Simulation summary

At the RPBE//rev-vdW-DF2 level, the step in which adsorbed CH₃C(CH)CH₂ and adsorbed O react to give adsorbed CH₂C(CH)CH₂ and adsorbed OH on Ru(101̄5) shows an activation barrier from reactants adsorbed at infinite separation of 1.83 eV.

According to RPBE//rev-vdW-DF2, the step in which adsorbed CH₃C(CH)CH₂ and adsorbed O react to give adsorbed CH₃C(CH)CH and adsorbed OH on Mo(110) has an activation barrier from reactants adsorbed at infinite separation of 1.33 eV.